dhcp aluminum, (10-11)-oriented surface, d_slab = 7.8 Å by DFT-PBEsol (remark: doubtful: it includes the strain energy of another functional's geometry) => surface formation energy 1.09 J m-2 [measured: Al (fcc, Fm-3m): mean surface energy = 1.169 J/m² (polycrystal, ultrasonic measurement)]
NbWMo2 (space group Cmmm), (010) surface, 9.0 Å film by DFT-PBEsol => surface formation energy 3.08 J m-2
Ir4Cd (space group R-3m, #166), (10-11)-oriented surface, d_slab = 9.5 Å by DFT-PBEsol => surface formation energy 2.41 J m-2
Cu3Sn (space group P63/mmc), (0001) surface, 4.2 Å film by PET-MAD-S 1.6 (machine-learned potential) => surface formation energy 1.08 J m-2
YScO3 (yttrium scandate) (space group R3c, #161), (11-20)-oriented surface, d_slab = 5.5 Å by SevenNet-l3i5 (machine-learned potential) => surface formation energy 1.15 J m-2
TaNiAl2 (space group I-4m2, #119), (100)-oriented surface, d_slab = 5.7 Å by PET-OMat-S (machine-learned potential) => surface formation energy 1.86 J m-2
TiO2 (titanium dioxide) (space group Pnma, #62), (001)-oriented surface, d_slab = 4.5 Å by DFT (r2SCAN) => surface formation energy 0.87 J m-2 [measured: TiO2 (rutile, P42/mnm): mean surface energy = 2.2 J/m² (surface enthalpy)]
MgCO3 (magnesium carbonate) (space group Pnma, #62), (110)-oriented surface, d_slab = 4.7 Å by revTPSS (remark: doubtful: it includes the strain energy of another functional's geometry) => surface formation energy 0.56 J m-2
InAlAsSb (space group P3m1, #156), (11-20)-oriented surface, d_slab = 13.0 Å by DFT-PBEsol => surface formation energy 0.51 J m-2
rocksalt titanium nitride, (110)-oriented surface, d_slab = 7.4 Å by DFT (LDA) => surface formation energy 3.31 J m-2
ScYN2 (space group P4/mmm), (110) surface, 11.7 Å film by DFT-PBEsol => surface formation energy 1.04 J m-2
hexagonal gallium phosphide, (11-20)-oriented surface, d_slab = 5.8 Å by SevenNet-l3i5 (machine-learned potential) => surface formation energy 0.67 J m-2 [measured: GaP (zinc-blende, F-43m): surface energy = 1.9 J/m² ((110) face)]
lautite (CuAsS) (space group Pnma, #62), (001)-oriented surface, d_slab = 10.9 Å by DFT (LDA) (remark: doubtful: it includes the strain energy of another functional's geometry) => surface formation energy 1.18 J m-2
YAlN2 (space group R3m, #160), (11-20)-oriented surface, d_slab = 3.4 Å by DFT (LDA) (remark: doubtful: it includes the strain energy of another functional's geometry) => surface formation energy 1.08 J m-2
Ga5As2Sb3 (space group Imm2, #44), (100)-oriented surface, d_slab = 8.4 Å by DFT-PBEsol => surface formation energy 0.58 J m-2
Ag2GaSn (space group P-6m2, #187), (11-20)-oriented surface, d_slab = 8.1 Å by DFT (r2SCAN) (remark: doubtful: it includes the strain energy of another functional's geometry) => surface formation energy 0.38 J m-2
SiO2 (silica) (space group Pna21, #33), (010)-oriented surface, d_slab = 7.0 Å by DFT (r2SCAN) (remark: doubtful: it includes the strain energy of another functional's geometry) => surface formation energy 2.13 J m-2 [measured: SiO2 (amorphous): mean surface energy = 0.259 J/m² (296 K, surface in air, HF solution calorimetry)]
fcc titanium, (111)-oriented surface, d_slab = 4.7 Å by DFT (LDA) (remark: doubtful: it includes the strain energy of another functional's geometry) => surface formation energy 1.93 J m-2 [measured: Ti (phase not stated): mean surface energy = 1.69 J/m² (at the melting point)]
L12 TaCo3, (111)-oriented surface, d_slab = 8.4 Å by PET-MAD-S 1.6 (machine-learned potential) => surface formation energy 3.06 J m-2
MgGeN2 (magnesium germanium nitride) (space group P3m1, #156), (11-20)-oriented surface, d_slab = 11.2 Å by DFT-PBEsol => surface formation energy 1.17 J m-2
CoAl7 (space group P2/m), (110) surface, 4.8 Å film by MEAM (force field) => surface formation energy 0.64 J m-2
HfTiGe2Si2 (space group C2, #5), (100)-oriented surface, d_slab = 4.4 Å by DFT-PBE (remark: doubtful: it includes the strain energy of another functional's geometry) => surface formation energy 1.30 J m-2
ZnSiP2 (zinc silicon phosphide) (space group R3m, #160), (11-20)-oriented surface, d_slab = 7.5 Å by DFT-PBEsol => surface formation energy 0.69 J m-2
Sc2AlN3 (space group P-3m1, #164), (10-10)-oriented surface, d_slab = 8.1 Å by SevenNet-0 (machine-learned potential) => surface formation energy 2.52 J m-2